compound & space group & case & method & remark & volume [Å³ per atom] \\
\hline
Fe$_{3}$NiPdPt & P4mm & - & DFT (PBEsol) & not the ground state & 12.7 \\
Ti2N2O & Cmc21 & - & DFT (PBEsol) & - & 16.3 \\
Ba2HfZrTe6 & P-3m1 & - & PET-OMat-S (machine-learned potential) & - & 35.0 \\
ordered WS$_{0.25}$Se$_{1.75}$ & P3m1 & uniaxial [11$\bar{2}$0] strain of -2% & GFN1-xTB (tight binding) & - & 18.3 \\